Simulation summary

a-HfO2 with a surface OH coverage of 6.7 per nm², tetrakis(dimethylamido)hafnium adsorbed on a full inhibitor layer of pivalic acid (bound by tBuCOOH + OH* → C5H9O2* + H2O; 3.3 per nm²), 1.19 nm² periodic slab model by r²SCAN+rVV10 (remark: not checked against measurements; one patch of a glass that a learned potential made) -> molecular ΔE_ads (negative for binding) -0.64 eV
first intermediate in the aqueous cleavage of the Ga-O bond of Ga(OH)2(H2O)-OSi(OH)3 (a cluster model of a silicate of Ga) by HCl, 3 further explicit waters, etchant at 1 mol/L, its parts already together, a path on which the metal first binds the new group; at this point: with the bond whole and a new group other than water on the metal by B3LYP-D4/C-PCM -> r(Ga–O_leaving) 1.828 angstrom, length of the new Ga-Cl bond 2.203 angstrom, angle θ between the newly formed bond and the bond to the leaving group (LG) 112 °
otherwise H-covered Si(111), reaction GeCl4(g) → GeCl3* + Cl* (dissociative adsorption) at two neighbouring top atoms (bare Si and bare Si), 1.15 nm² cell by HSE06-D3(BJ)//r²SCAN+rVV10 (remark: r2SCAN+rVV10 missed its lab check on barriers) -> surface reaction barrier from the adsorbed reactant, E_act 0.19 eV, transition state energy with respect to the isolated reactants -0.38 eV, reverse barrier 3.15 eV, overall barrier height, largest energy difference between any state and a later, higher one 0.19 eV
fluorine-covered α-cristobalite SiO2(101) at 4.9 F atoms/nm², etch step (*O)SiF3 + HF(g) + H2O(g) → *OH + H2O(g) + SiF4(g) (HF breaking the last Si-O back bond, with H2O as the proton's relay; once the site has reacted with 2 HF), lateral cell size: 1.63 nm² by r²SCAN+rVV10 (remark: the saddle covers only a later part of the step; charges from the smooth valence density) -> Bader charge QB (reacting Si, TS) 3.30 e, Bader charge QB (reacting F, TS) -0.84 e